{"compound": "orthorhombic Ba4SbS2", "space_group": "Cmcm", "method": "DFT (PBEsol)", "volume [Å³ per atom]": 36.7}
{"compound": "trigonal NbW2MoTe8", "space_group": "P3m1", "system": "Al_W (site 1 of 2), 1 in 6", "method": "rVV10", "density of states within about 0.4 eV of the Fermi level [states/eV per atom]": 0.545}
{"compound": "monoclinic Al6PAs5", "space_group": "C2", "system": "(100)-oriented surface, 6.0 Å film", "method": "HSE06 hybrid DFT", "calculated band gap [eV]": 1.04}
{"compound": "Sc3Zr2N4", "space_group": "R-3m", "system": "(10-11) surface, 8.3 Å film", "method": "HISS", "density of states within about 0.2 eV of the Fermi level [states/eV per atom]": 0.456}